Crystal, Space group, Case, Theory, Result
Ba2ZrPbO6, "P4/mmm, no. 123", -, GGA-PBEsol, bulk modulus 142 GPa
MnFe2Co4Ni5, "Pmmm, no. 47", at 4 GPa, GGA-PBEsol, longest distance from Ni to its first shell of neighbours 2.456 Å; change in volume -1.914 %
anti-K2NiF4-type Ba4Sb2O, -, "+3% uniaxial strain along [110], other dimensions held", r²SCAN, mean distance to the nearest neighbour 3.052 Å; shortest distance from O to its first shell of neighbours 2.677 Å; longest distance from O to its first shell of neighbours 2.677 Å
CaPb2Zr3O9, "P4mm, no. 99", -, MACE-MPA-0+D3(BJ) (machine-learned potential), lowest optical phonon at the zone centre (negative if imaginary) -48.03 cm⁻¹
FeCoPt2B4, "Pm, no. 6", -, DFT-LDA, volume 9 Å³/atom
CaZrSi2, "Amm2, no. 38", +2% biaxial strain in the (001) plane, GGA-PBEsol, lattice constant a 3.798 Å; lattice constant b 4.132 Å; lattice constant c 10.23 Å; density 3.879 g/cm³; mean distance to the nearest neighbour 2.649 Å; shortest distance from Zr to its first shell of neighbours 2.858 Å
Hg3S2Se, "P3m1, no. 156", on the lattice of Cd3S2Se, PW91, calculated band gap 0.0 eV
SnCdSeTe, "P4mm, no. 99", -, DFT-LDA, volume 26 Å³/atom